First-principles data

PBE+D3(BJ) predicts that As incorporated on the S sublattice (AsS) (site 3 of 3) in Hf₂TiS₃Se₃ (space group No. 156) (with 16.7% arsenic) has a unit-cell edge length a of 3.590 Å, a c of 17.50 Å, an average distance from the dopant site to its 3 nearest neighbors of 2.576 Å and an atomic volume change ΔΩ/Ω0 of 0.086 %. GGA-PBEsol gives W incorporated on the Ta sublattice (WTa) in ordered Ta₀.₅Nb₀.₅Ru (space group No. 123) (12.5% W-doped, under -0.8% (001) epitaxial strain) a unit-cell edge length a of 3.007 Å, a c of 6.844 Å, an average distance from the dopant site to its 8 nearest neighbors of 2.643 Å and an atomic volume change ΔΩ/Ω0 of 0.090 %. PBE+D3(BJ) gives Mo2S3Se (space group P-1) a unit-cell edge length a of 3.180 Å, a unit-cell edge length b of 5.502 Å and a c of 12.65 Å. GGA-PBEsol gives O substituting for N in Ca2NCl (space group R-3m) (1 in 7) a unit-cell edge length a of 3.603 Å, a c of 19.41 Å, an average distance from the dopant site to its 6 nearest neighbors of 2.445 Å and an atomic volume change ΔΩ/Ω0 of -1.462 %.